First-principles data

MgBeSi2As4 (space group I-4) by DFT (LDA) → heat of formation -0.2 eV per atom
Ta3GeC (space group Cmcm) by DFT-r2SCAN → heat of formation -0.6 eV per atom
BaCu2SnS2Se2 (space group C2) by vdW-DF3-opt1 (remark: doubtful: it includes the strain energy of another functional's geometry) → heat of formation -0.8 eV per atom
Sn2SeTe (space group Pmmn) by vdW-DF3-opt1 (remark: doubtful: it includes the strain energy of another functional's geometry) → heat of formation -0.4 eV per atom